DFT results

r2SCAN run on GaN, complex of manganese at the gallium position and a gallium-site vacancy, charge-state-specific ground-state geometry (remark: the spin is unsure; not checked against measurements) finished: trap level Et − Ev (+1/0) = 0.91 eV, pressure coefficient of ε(+1/0) − EV = 5 meV/GPa, ∂(E_CBM − ε(+1/0))/∂P = 31 meV/GPa
HISS run on monoclinic HfO2 in P21/c, complex of niobium at the hafnium position and silicon at the hafnium position, N↑ − N↓ equivalent to 2 μB at q = -1 and 1 μB at q = -2, higher-lying local minimum at q = -2 (remark: the host also self-traps holes; such values missed their lab check) finished: classical (Franck-Condon) emission energy for radiative hole capture at charge -2 = 5.28 eV
rev-vdW-DF2 run on Rh(acac)3* -> Rh(CH3C(O)CHC(CH2)O)(acac)2* + H* on Rh(211), CO precoverage 5.6 per nm², 1.78 nm² cell, acac: acetylacetonate (remark: this method missed its lab check on clean surfaces' barriers; any barrier to entering the layer is left out) finished: ETS relative to the gas-phase reactant = -2.00 eV
r2SCAN run on K_Ta in a-TaC, averaged over sites (remark: not checked against measurements; a learned potential made the glass; some hops differ from the host atom's; only 1 site gave a value; sites were chosen for an easy hop of the host's atom) finished: ΔEa vs Ta self-diffusion, vacancy hop (barrier difference − binding) = -2.52 eV
r2SCAN run on Cu atom dissolved interstitially in amorphous Ta36Si14N50, largest interstitial voids as initial sites, relaxed, arithmetic mean over sites (remark: this method missed its lab check; a learned potential made the glass; other atoms move most in some hops; some hops end in hardly any well; the glass settled further at some sites; an estimate, as the glass settled further at some sites; single hops understate the barrier to diffusion) finished: insertion energy at the transition state of the easiest hop, with respect to bulk Cu = 1.79 eV
LAK on r2SCAN geometries run on amorphous In-Ga-Zn-O (In:Ga:Zn = 1:1:2), Zn atom (neighbours O at 1.95, 2.00 and 2.00 Å; H at 1.68 Å; nearest metal In at 3.03 Å; 1.68 Å from the defect) at an O vacancy holding two H (charge 0; as two H on metals; the missing O was bonded to 2 In and 2 Zn; nearest metals Zn at 1.8 Å, In at 2.2 Å, In at 2.4 Å, Zn at 2.6 Å and Ga at 3.3 Å) (remark: such values missed their lab check; a learned potential made the glass) finished: QCC C_Q for Zn-67 = 20.8 MHz, EFG tensor asymmetry = 0.56
rev-vdW-DF2//r2SCAN+rVV10 run on (101)-oriented α-cristobalite SiO2 with 4.9 single surface silanol groups per square nanometer, etch step (*CH2)SiF(CH3)2 + H2O(g) → *CH3 + SiF(CH3)2(OH)(g) (H2O breaking the last Si-C back bond), simulation box with 1.63 nm² in-plane area (remark: not checked against measurements) finished: energy of adsorption before reaction (negative = favourable) = -0.58 eV, reaction energy ΔEr (free reactants → free products) = -0.57 eV, energy of the separated products relative to the separated reactants for the best site found = -0.63 eV, energy change on forming the adsorbed products from the separated reactants = -1.19 eV, E_des of the gaseous product = 0.62 eV
HSE06 run on an N vacancy with added O near the interface of HfO2 on GaN(0001), 1.5 Å into the GaN from interface 1, the Ga face, (0001), of GaN against HfO2 (remark: one site in one model; its depth differs with its charge) finished: net spin polarization N↑ − N↓ in charge state -1 = 0.00 μB, minimum bond length at the O atom (O–Ga bond), charge state -1 = 1.840 Å, intrinsic atomic orbital charge, O atom, q = -1 = -0.76 e
r2SCAN+rVV10//rev-vdW-DF2 run on *IrCl(CO)3 → *Ir(CO)3 + *Cl on C2H5*-precovered Ir(111), 3.9 C2H5* nm⁻², slab area 1.03 × 10⁻¹⁴ cm² per cell (remark: the same calculation in rev-vdW-DF2 missed its lab check on clean surfaces' barriers; the saddle has no imaginary mode on a rigid slab) finished: ETS relative to the gas-phase reactant = -2.90 eV, transition-state energy relative to that on the clean surface, both referenced to the gas phase = 0.86 eV
r2SCAN run on IrSi in Pnma, bromine diffusing interstitially, highest transition state on the 3D diffusion pathway, Br neighbors Si ×4 and Ir ×2, host Si moved off-lattice, with Br dislodging one Si and taking its place in the equilibrium geometry finished: Br Bader charge = -0.44 e, volume of the Br atom's Bader basin = 17.7 Å3
DD-PBE0 on HSE06 geometries run on diamond-cubic Ge in Fd-3m, vacancy of Ge next to interstitial F, at the measured lattice, charge 0, spin 1/2, about Cs symmetry, nucleus: Ge with 3 Ge at 2.46 to 2.57 Å and 1 F at 2.82 Å, 3.75 Å from the atom with the most spin, mean of 2 alike (remark: sensitive to the k-mesh; rough, as it's sensitive to the k-mesh; the isotropic part lacks core polarization) finished: isotropic component of the germanium-73 hyperfine tensor = -20.1 MHz, anisotropic ⁷³Ge hyperfine coupling constant b (A∥ = a + 2b) = 0.38 MHz
r2SCAN run on A-type La2O3, complex of aluminum at the lanthanum position and nitrogen at the oxygen position, charge-state-specific ground-state geometry (remark: not checked against measurements) finished: charge-state -1 relaxation volume, Fermi level pinned to the valence band edge = -2.6 Å3, ΔV_rel (q = -1, EF = EC) = -2.9 Å3, formation energy shift per percent of tensile biaxial (001) strain, q = -1, at EF = EV = 138 meV/%, strain sensitivity of the defect formation energy under [100] uniaxial tensile stress, signed minimum over orientations (q = -1, Fermi level at VBM) = 25 meV/%, maximum strain derivative of the defect formation energy over orientations, uniaxial tension along [100], charge state -1, Fermi level at the VBM = 27 meV/%
r2SCAN ΔSCF on r2SCAN+rVV10 geometries run on bare Pt(111) surface, O atom (in C5MoO5; bonded to C and Mo) of reacted Mo(CO)6 (split into C5MoO5 (on Pt) and CO (on Pt)), adsorbed at an areal density of 0.94/nm² (remark: its lab check passed, but had no case like this; other products may be lower) finished: O 1s core-level binding energy relative to EF (calibrated against one experimental peak) = 530.82 eV
r2SCAN+rVV10 run on zinc blende GaN with Zn on 8.33% of the cation sites and Ge on 8.33% of the cation sites, stress-free, one quasi-random Ga40Zn4Ge4N48 cell (remark: not checked against measurements) finished: a-axis length = 4.491 Å
detailed balance with unit sticking on optB88-vdW//rev-vdW-DF2 run on Al(CH3COCHCOCH3)Cl2 on the Al-terminated (100) facet of NiAl, acac: acetylacetonate (remark: the same calculation in rev-vdW-DF2 missed its lab check on binding energies; an adsorbate has partly split) finished: log10 of the rate constant for desorption in s⁻¹ at 200 °C = -19.5, log10 of the rate constant for desorption in s⁻¹ at 300 °C = -12.6, log10 of the rate constant for desorption in s⁻¹ at 400 °C = -7.9
HSE06 on r2SCAN geometries run on amorphous gallium zinc oxide with an atomic Ga:Zn ratio of 1:1, O atom (of a hydroxyl; neighbours Ga at 1.95 Å (which has 5 O), Zn at 2.07 Å (5 O); H at 0.976 Å; 0.98 Å from the defect) at an O vacancy holding two H (charge +2; as one H on metal and a hydroxyl; the missing O was bonded to 2 Ga and 1 Zn; nearest metals Ga at 1.5 Å, Zn at 2.4 Å, Ga at 2.5 Å, Zn at 3.1 Å and Zn at 3.3 Å) (remark: such values missed their lab check; a learned potential made the glass; the sign means little, as η is near 1) finished: ¹⁷O C_Q = 6.15 MHz, EFG tensor asymmetry = 0.96